Task: estimate the DFT (r2SCAN) result for NdPmO₂Se (P3m1, #156).
Answer: energy separation between the two highest valence bands 0.00 eV

Task: estimate the DFT (r2SCAN) result for CuAgAu₄ (Cmmm, #65).
Answer: mean Bader charge on copper atoms 0.41 e, mean Bader charge on silver atoms 0.28 e and mean Bader charge on gold atoms -0.17 e

Q: What does r2SCAN+U shifted to the HSE06 gap give for Y₃WO₇ (C222₁, #20)?
A: The real part of the refractive index for E ∥ a at 589 nm is 2.21, the real part of the refractive index for E ∥ b at 589 nm is 2.28 and the index of refraction along c at a wavelength of 589 nm is 2.25.

Task: estimate the r2SCAN+rVV10 result for Cs₂ZrI₄Br₂ (C2/m, #12).
Answer: electron effective mass mn* (density of states) 4.0 mₑ, 300 K effective density of conduction-band states NC 2e+20 cm⁻³, energy distance from the lowest conduction band to the next 0.15 eV, hole effective mass mh* 1.9 mₑ, density-of-states mass md* for holes 6.0 mₑ and VB effective density of states at room temperature 3.7e+20 cm⁻³

Q: What does r2SCAN+U give for BaSrCaFeO₆ (F4̄3m, #216)?
A: The incompressibility is 120 GPa.

Task: estimate the DFT (r2SCAN) result for Ni₅CuZn₃ (P6̄2m, #189).
Answer: μ0M 0.11 T and P(EF) -35 %

Q: What does DFT (r2SCAN) give for Nb₂WMn (P4/mmm, #123)?
A: The width of the hyperbolic region is 0.00 eV and the average interband dielectric loss factor ε″ over the 800–2500 nm band is 54.

Task: estimate the DFT (r2SCAN) result for Ir6Zn5Sn (Immm).
Answer: partial DOS of Ir 5d states at EF per eV and Ir atom 0.40, partial DOS of Zn 3d states at EF per eV and Zn atom 0.020, partial DOS of Sn 5s states at EF per eV and Sn atom 0.026 and partial DOS of Sn 5p states at EF per eV and Sn atom 0.14

Q: What does DFT (r2SCAN) give for Ta₂CrPt₉ (P4/mmm, #123)?
A: The shear modulus μ is 109 GPa, the Young's modulus of elasticity is 287 GPa, the Poisson's ratio is 0.31, the ρ is 19.4 g/cm³, the K is 255 GPa and the universal anisotropy is 0.30.

Task: estimate the r2SCAN+rVV10 result for Sr₃Pt₂Sb₄ (C2/m, #12).
Answer: optical absorption per unit volume of a small spherical particle in water between 400 and 700 nm 15 μm²/μm³ and optical absorption per unit volume of a small spherical particle in water between 700 and 1350 nm 7.3 μm²/μm³

Task: estimate the DFT (r2SCAN) result for Ra2NiCoS4 (P4mm).
Answer: absolute value of eQV_zz/h at the cobalt nucleus 47.6 MHz and highest Co NQR frequency 9.32 MHz

Q: What does DFT (r2SCAN) give for LaPdGeSi₂ (I4mm, #107)?
A: The EFG asymmetry parameter η at the Ge site is 0.00, the absolute value of eQV_zz/h at the germanium nucleus is 18.0 MHz, the highest Ge NQR frequency is 3.00 MHz, the EFG tensor eigenvalue Vzz for Si is 4.32 ×10²¹ V/m² and the EFG asymmetry parameter η at the Si site is 0.25.

Q: What does r2SCAN+rVV10 give for ZnSb₂F₁₂ (P1̄, #2)?
A: The effective mass of holes at an angle of 26° to [110] is 7.2 mₑ, the effective mass of holes at an angle of 3° to [11̄1̄] is 10 mₑ and the hole eff. mass (24° from bc-plane normal) is 28 mₑ.

Q: What does DFT (r2SCAN) give for Ti₃Pd₄Zn₂ (C2/m, #12)?
A: The partial DOS of Ti 3d states at EF per eV and Ti atom is 1.02, the partial DOS of Pd 4d states at EF per eV and Pd atom is 0.19 and the partial DOS of Zn 3d states at EF per eV and Zn atom is 0.011.

Task: estimate the r2SCAN+rVV10 result for La₄SbTe₃ (Cmmm, #65).
Answer: free-carrier plasma frequency 4.15 eV, root-mean-square Fermi velocity 6.36 ×10⁵ m/s, ρ0 × λ 18.9 ×10⁻¹⁶ Ω m², lowest Drude plasma frequency 4.09 eV, maximum plasma energy ħω_p 4.21 eV and ρ0λ along the best axis 18.6 ×10⁻¹⁶ Ω m²

Task: estimate the r2SCAN+rVV10 result for LiYbBi (P63mc).
Answer: calculated band gap Eg 0.00 eV

Task: estimate the r2SCAN+rVV10 shifted to the HSE06 gap result for Cs₂As₃ (Fmmm, #69).
Answer: static index of refraction (electronic only) 2.67, optical dielectric constant 7.11, long-wavelength birefringence 0.792, birefringence at a wavelength of 589 nm 0.960, direct optical absorption onset E_onset at 1 μm⁻¹ 1.32 eV and calculated absorption threshold measured from the band-gap energy 0.41 eV

Q: What does r2SCAN+rVV10 give for RbSrErBr6 (P-31c)?
A: The effective mass of conduction electrons within the a–b plane is 3.5 mₑ and the electron effective mass along c is 16 mₑ.

Task: estimate the r2SCAN+rVV10 result for CaGa₆Se₁₀ (C2, #5).
Answer: energy separation between the two highest valence bands 0.06 eV

Task: estimate the DFT (r2SCAN) result for Sr₂Cu₃GaGe₄ (P4̄m2, #115).
Answer: incompressibility 76 GPa

Task: estimate the r2SCAN+rVV10 shifted to the HSE06 gap result for KSeBr3 (P21/m).
Answer: direct optical absorption onset E_onset at 1 μm⁻¹ 2.92 eV, calculated absorption threshold measured from the band-gap energy 0.15 eV, direct optical absorption onset E_onset at 10 μm⁻¹ 3.01 eV, α_dir(589 nm) 0.00 per μm and η_max of an ideal 0.5 μm thick solar cell (direct transitions only) 5.3 %

Q: What does DFT (r2SCAN) give for Sc₃ZnO (C2/m, #12)?
A: The partial DOS of Sc 3d states at EF per eV and Sc atom is 0.64, the partial DOS of Zn 3d states at EF per eV and Zn atom is 0.015 and the partial DOS of O 2p states at EF per eV and O atom is 0.034.

Task: estimate the DFT (r2SCAN) result for Pb₄O(PO₄)₂ (P2₁/c, #14).
Answer: shortest P–O distance 1.52 Å and shortest Pb–O distance 2.24 Å

Q: What does DFT (r2SCAN) give for RhCu₆Au (P4/mmm, #123)?
A: The imaginary part of the interband dielectric function at 0.5 eV is 73, the imaginary part of the interband dielectric function at 0.75 eV is 41, the imaginary part of the interband dielectric function at 1 eV is 32, the imaginary part of the interband dielectric function at 1.25 eV is 40, the imaginary part of the interband dielectric function at 1.5 eV is 29 and the imaginary part of the interband dielectric function at 2 eV is 19.